Simulation summary

compound	space group	case	functional	remark	result
MgAg2Cu	I4/mmm	-	r²SCAN+SOC	-	volume 16.0 Å³/atom
Au4LaPd2	I4/mmm	-	r²SCAN+SOC	-	density of states within about 0.2 eV of the Fermi energy 0.384 states/eV per atom
Al2In2NSb3	P3m1	-	HSE	-	bulk modulus B_0 58 GPa
AlCo4GeIn2	Pmmm	+4.5% biaxial strain in the (001) plane	PBEsol+SOC	-	net magnetization 0.24 μB per atom
Ru5W	P-62m	-	RPA@r²SCAN	-	formation energy per atom -0.04 eV/atom
SnV2	I4/mmm	-	r²SCAN	-	lattice constant a 3.254 angstrom; c 8.880 angstrom; volumetric mass density 7.793 g/cm^3; avg. NN distance r_NN 2.641 angstrom; distance from tin to the closest atom in its first coordination shell 2.789 angstrom; longest center-to-vertex distance in the Sn coordination polyhedron 2.832 angstrom
Ba2FeLuO6	Fm-3m	-	r²SCAN	not the ground state	net magnetization 0.30 μB per atom
CuIn2Cl4	C2/m	-	r²SCAN+rVV10	without LO-TO splitting	highest phonon wavenumber at q = 0 (without LO–TO splitting) 346 cm^-1
HMgPRa	P3m1	+1% biaxial strain in the (0001) plane, other dimensions held	GGA-PBEsol	-	minimum optical phonon frequency ω_min at the Γ point (imaginary modes negative) 120.1 cm^-1; mean high-frequency relative permittivity 7.978; mean long-wavelength refractive index 2.825
BrCl4ITl2Zr	Cm	+1.5% biaxial strain in the (001) plane	r²SCAN	-	strain energy 1.121 meV atom⁻¹; mean in-plane stress (negative in compression) 0.357 GPa
Cd6SSe3Te2	P31m	-	HISS	-	m_e* 0.13 m₀
C2GaInMn6	Fm-3m	-1% uniaxial strain along [001]	PET-OMat-S (machine-learned potential)	-	strain energy 0.732 meV atom⁻¹; uniaxial stress (+ tensile, − compressive) -2.160 GPa